## wurtzite GaN [P6₃mc], B_Ga–V_Ga pair, M_tot = 1 μ_B at q = +2, M_tot = 0 μ_B at q = +1, metastable state at q = +1
HISS results
remark: the same atoms are lower as another defect; the spin is unsure; may be a broken-symmetry spin state
mass-weighted atomic displacement between the relaxed +2 and +1 charge states: 1.97 amu^½ Å
largest single-atom relaxation between charge states +2 and +1: 0.17 Å

## wurtzite AlN, Y_Al–V_Al pair, energetically preferred configuration in each charge state
DFT (r2SCAN) results
remark: not checked against measurements
lowest principal value of the elastic dipole tensor for q = -1, EF = E_VBM (positive = expansive): 1.1 eV
second-largest principal value of the elastic dipole tensor Pij at q = -1 with the Fermi level at the valence band edge (positive sign for expansion): 27.2 eV
largest principal value of the elastic dipole tensor in charge state -1 with the Fermi level at the VBM (positive for lattice expansion): 31.6 eV

## aqueous conversion of [Ag(C2H8N2)(H2O)2]⁺ (roughly tetrahedral, singlet, ligand bound by 2 amine N) to [Ag(C2H8N2)(H2O)]⁺ (linear, singlet, ligand bound by 1 amine N), balanced by liquid water; ligand, in any protonation state: ethylenediamine
PBE0-D3(BJ)/SMD//B3LYP-D4 with no outer waters results
remark: not checked against measurements
standard Gibbs energy change (ΔG°, 25 °C): 3.3 kJ mol⁻¹

## the gas-phase reaction Al(CH3CH(CH3)O)(CH3)2 + HOSiH2OSiH2OH → Al(OSiH2OSiH2OH)(CH3)2 + CH3CH(CH3)OH, path: proton relay through the neighboring OH; second reactant: a molecular model of a pair of neighbouring silanols; surface modeled: silica
transition-state theory with Eckart tunneling on PBE0-D3(BJ)//ωB97X-D3(BJ) results
remark: not checked against measurements; in ωB97M-V at 300 °C it's limited by collisions, so only an upper bound; the direct proton transfer may be lower; overstated, as the saddle lies below the reactants
log10 of the high-pressure-limit rate constant (cm³ molecule⁻¹ s⁻¹) at 100 °C: -9.5
log10 of the high-pressure-limit rate constant (cm³ molecule⁻¹ s⁻¹) at 200 °C: -9.5
log10 of the high-pressure-limit rate constant (cm³ molecule⁻¹ s⁻¹) at 300 °C: -9.5
log10 of the high-pressure-limit rate constant (cm³ molecule⁻¹ s⁻¹) at 400 °C: -9.8

## an isolated pair of neutral Ag and In atoms, lowest electronic state found, relative to the separate atoms
scalar-relativistic ωB97M-V results
remark: not checked against measurements
pair interaction energy at an interatomic distance of 1.4 Å: 47.47 eV
pair interaction energy at an interatomic distance of 1.5 Å: 30.49 eV
pair interaction energy at an interatomic distance of 1.6 Å: 19.36 eV
pair interaction energy at an interatomic distance of 1.8 Å: 7.127 eV
pair interaction energy at an interatomic distance of 2 Å: 1.829 eV
pair interaction energy at an interatomic distance of 2.2 Å: -0.463 eV

## amorphous Al2O3 with 7.2 OH per nm², reaction O-[C3H9Si]* + AlMe2(OiPr) → O-AlMe(OiPr)* + [C3H9Si]Me (AlMe2(OiPr) = isopropoxodimethylaluminium) at a full inhibitor layer of (dimethylamino)trimethylsilane (bound by SiMe3(NMe2) + H* → SiC3H9* + C2H7N; 2.7 per nm²), less one molecule per cell,, 1.11 nm² cell
ωB97M-V//r2SCAN+rVV10 results
remark: not checked against measurements; a higher saddle may lie on the way; one patch of a glass that a learned potential made; the slab has a lower form
transition-state energy relative to the separated reactants: -0.47 eV
transition-state energy relative to the adsorbed state: 1.97 eV

## aqueous Si–O cleavage intermediate of Si(OH)₃-OSi(OH)₃ (cluster model for SiO₂) with F⁻ as the attacking species, 2 further explicit waters, etchant at 1 mol/L, associative path; at this point: adduct
ωB97M-V/SMD//B3LYP-D4 results
Si-O Wiberg bond order (bond to the leaving group): 0.56
intrinsic atomic orbital (IAO) charge on the Si center: 1.91 e
IAO charge on the leaving O: -1.05 e
Wiberg bond order of the new Si–F bond: 0.47

## a 5-layer stack of BN in Ab Ca Ac Ba Ab stacking, sites lettered from the bottom, anions in capitals
optB86b-vdW results
remark: not checked against measurements
absolute VBM position (referenced to the vacuum above): -6.009 eV
EC − E_vac,top: -1.889 eV

## W_Ti at the (113) twin boundary in C54 TiSi₂, substituting on the most open Ti site, one solute atom per 0.72 nm², with a the shortest axis and c the longest
DFT (r2SCAN) results
remark: not checked against measurements
bulk-to-segregation-site energy difference for the solute, substitutional in bulk TiSi₂ as reference (negative = exothermic segregation): 0.27 eV

## Ti_Mo + H adatom pair in a suspended 2H-MoS₂ monolayer
r2SCAN+rVV10 results
equilibrium charge state at midgap: -1 e

## wurtzite Al₀.₇₅Sc₀.₂₅N(0001) film sandwiched between Si-terminated CoSi₂(111) electrodes under short-circuit conditions, 8 cation planes thick, ordered alloy with zigzag chains of the rarer cation, fluorite-type CoSi2 strained to fit the film, abrupt single-domain model
RPBE on r2SCAN+rVV10 geometries results
remark: the same calculation in r2SCAN+rVV10 missed its lab check; an electrode reconstructed; includes any change in the interface's bonding
ferroelectric modulation of the electron barrier height (polarisation away from minus towards the electrode): -0.45 eV

## cubic CaF₂, Asᵢ defect
DFT (r2SCAN) results
remark: a lower state may be missing; the spin is unsure
number of unpaired electrons in the -2 charge state: 1
number of unpaired electrons in the -3 charge state: 0.0